Calculated properties

Crystal	Space group	Functional	Result
C10H10Cl2N6O	P-1, triclinic	r2SCAN+rVV10 shifted to the HSE06 gap	n(589 nm) at 26° from the a axis 1.72; RI at 589 nm (14° from the c axis) 1.82; refractive index at 589 nm in a direction 46° from the b axis 1.95
Ca4RuN4	P-1	r2SCAN shifted to the HSE06 gap	n(589 nm) at 58° from the a axis 2.32; refractive index at 589 nm in a direction 11° from the b axis 2.92; RI at 589 nm (29° from the c axis) 2.99
Cs3Y3ZrSe8	R-3m, rhombohedral	r2SCAN+rVV10 shifted to the HSE06 gap	real part of the refractive index at 589 nm with the electric field perpendicular to c 2.63; RI at 589 nm (along c) 2.40
BaPb2MnBr8	P2/m, monoclinic	r2SCAN+U+rVV10 shifted to the HSE06 gap	RI at 589 nm (35° from the c axis) 2.08; n(589 nm) at 35° from the a axis 2.12; refractive index along the b axis at 589 nm 2.13
RbLuSe4	P4/nbm, tetragonal	r2SCAN+rVV10 shifted to the HSE06 gap	real part of the refractive index at 589 nm with the electric field perpendicular to c 3.16; RI at 589 nm (along c) 2.34
C16H18NPS2	P-1	r2SCAN+rVV10 shifted to the HSE06 gap	RI at 589 nm (almost normal to the bc plane) 1.77; refractive index at 589 nm in a direction 20° from the b axis 1.87; RI at 589 nm (23° from the c axis) 1.98
Cs2VBr2Cl4	I4/mmm, tetragonal	r2SCAN+U+rVV10 shifted to the HSE06 gap	real part of the refractive index at 589 nm with the electric field perpendicular to c 2.06; RI at 589 nm (along c) 2.18
BaAlPbH	P3m1, trigonal	r2SCAN+rVV10 shifted to the HSE06 gap	real part of the refractive index at 589 nm with the electric field perpendicular to c 5.34; RI at 589 nm (along c) 4.21
WO2F2	Cc, monoclinic	r2SCAN+rVV10 shifted to the HSE06 gap	refractive index along a* (λ = 589 nm) 1.84; refractive index along the b axis at 589 nm 2.11; RI at 589 nm (along c) 2.12
ZnTiMo(PO4)3	R3c, rhombohedral	r2SCAN+U shifted to the HSE06 gap	real part of the refractive index at 589 nm with the electric field perpendicular to c 1.86; RI at 589 nm (along c) 0.78
ZrS	I41md	r2SCAN shifted to the HSE06 gap	real part of the refractive index at 589 nm with the electric field perpendicular to c 3.11; RI at 589 nm (along c) 3.77
C22H13BrO3	P-1	r2SCAN+rVV10 shifted to the HSE06 gap	n(589 nm) at 32° from the a axis 1.71; refractive index at 589 nm in a direction 21° from the b axis 2.12; RI at 589 nm (30° from the c axis) 2.65
Ba6Cu3N5	P42mc, tetragonal	r2SCAN shifted to the HSE06 gap	real part of the refractive index at 589 nm with the electric field perpendicular to c 3.24; RI at 589 nm (along c) 3.41
BS	P-3m1, trigonal	r2SCAN+rVV10 shifted to the HSE06 gap	real part of the refractive index at 589 nm with the electric field perpendicular to c 2.60; RI at 589 nm (along c) 2.17
LiTl3Zr3S8	R-3m, rhombohedral	r2SCAN shifted to the HSE06 gap	real part of the refractive index at 589 nm with the electric field perpendicular to c 3.06; RI at 589 nm (along c) 3.34
Y6C3SeS2	C2/m, monoclinic	r2SCAN shifted to the HSE06 gap	refractive index along the b axis at 589 nm 3.13; n(589 nm) at 49° from the a axis 3.13; RI at 589 nm (33° from the c axis) 3.38
C5H11N2O5P	P-1, triclinic	r2SCAN+rVV10 shifted to the HSE06 gap	n(589 nm) at 28° from the a axis 1.50; RI at 589 nm (32° from the c axis) 1.68; refractive index at 589 nm in a direction 48° from the b axis 1.88
Tl2F3	C2/m, monoclinic	r2SCAN shifted to the HSE06 gap	refractive index along the b axis at 589 nm 1.91; n(589 nm) at 43° from the a axis 1.95; RI at 589 nm (34° from the c axis) 2.23
CaB2O4	P63, hexagonal	r2SCAN shifted to the HSE06 gap	real part of the refractive index at 589 nm with the electric field perpendicular to c 1.71; RI at 589 nm (along c) 1.72
Mg2Sc3CrS8	R-3m	r2SCAN shifted to the HSE06 gap	real part of the refractive index at 589 nm with the electric field perpendicular to c 2.61; RI at 589 nm (along c) 2.63
RbK3Au2Bi2	Pm, monoclinic	r2SCAN+rVV10 shifted to the HSE06 gap	RI at 589 nm (36° from the c axis) 3.18; refractive index along the b axis at 589 nm 4.68; n(589 nm) at 53° from the a axis 5.38
TlInMo2O8	Pnma, orthorhombic	r2SCAN shifted to the HSE06 gap	refractive index for 589 nm light polarised parallel to the a-axis 2.06; refractive index along the b axis at 589 nm 2.04; RI at 589 nm (along c) 2.07
NaB6C6N12H30I	R-3, rhombohedral	r2SCAN+rVV10 shifted to the HSE06 gap	real part of the refractive index at 589 nm with the electric field perpendicular to c 1.59; RI at 589 nm (along c) 1.75
Na3LaU2Te6	C2/m, monoclinic	r2SCAN+rVV10 shifted to the HSE06 gap	n(589 nm) at 37° from the a axis 2.51; refractive index at 589 nm in a direction 39° from the b axis 2.57; RI at 589 nm (35° from the c axis) 2.59